We ran LDA on MnP-type PtGe (space group Pnma) (-0.75% biaxial strain in the (100) plane) and found that its electronic density of states near the Fermi level (within about 0.2 eV) is 0.249 states/eV per atom.

We ran LDA on Lu3GeS2 (space group P-3m1) (on the lattice of Sc3GeS2) and found that its electronic density of states near the Fermi level (within about 0.2 eV) is 0.354 states/eV per atom.

We ran PBEsol on CdSnZn$_{2}$Te$_{4}$ (space group C2/m) (+3% biaxial strain in the (010) plane) and found that its electronic density of states near the Fermi level (within about 0.2 eV) is 0.191 states/eV per atom, its E$_{strained}$ − E$_{unstrained}$ is 13.26 meV atom⁻¹ and its average in-plane normal stress (+ tensile, − compressive) is 2.660 GPa.

When CuNb2Sb3 (space group P-4m2) (-0.75% uniaxial strain along [001]) is calculated with r2SCAN+SOC, the electronic density of states near the Fermi level (within about 0.2 eV) is 0.529 states/eV per atom, the E$_{strained}$ − E$_{unstrained}$ is 0.605 meV atom⁻¹ and the uniaxial stress (tension positive) is -1.442 GPa.

We ran HSE06 on ordered In$_{0.5}$Al$_{0.5}$Au (space group P4/mmm) and found that its electronic density of states near the Fermi level (within about 0.2 eV) is 0.302 states/eV per atom and its average Fermi velocity is 12.75 10⁵ m/s.

When anti-CdI2-type Ti$_{2}$O (space group P$\bar{3}$m1) is calculated with BEEF-vdW, the electronic density of states near the Fermi level (within about 0.2 eV) is 0.359 states/eV per atom and the average Fermi velocity is 3.774 10⁵ m/s.

We ran r²SCAN on Sr2Ru4Ge2AsP (space group Amm2) (+1% biaxial strain in the (100) plane) and found that its electronic density of states near the Fermi level (within about 0.2 eV) is 0.426 states/eV per atom, its E$_{strained}$ − E$_{unstrained}$ is 2.178 meV atom⁻¹ and its average in-plane normal stress (+ tensile, − compressive) is 1.805 GPa.

When TiRuSi (space group I4mm) is calculated with optB88-vdW, the electronic density of states near the Fermi level (within about 0.2 eV) is 0.686 states/eV per atom and the average Fermi velocity is 2.469 10⁵ m/s.